First-principles data

r2SCAN+rVV10 gives hydroxylated bixbyite Y2O3(111) (3.1 bridging OH/nm²) after adsorption of 1.0 HF/nm² (1.94 nm^2 surface supercell) (remark: from a provisional projection) an initial-state average ICOHP of the back bonds to Y left unbroken, for surface O that gains 1 added H neighbours of -4.39 eV and a final-state average ICOHP of the unbroken back bonds to Y of surface O atoms having 1 added H neighbours of -2.41 eV.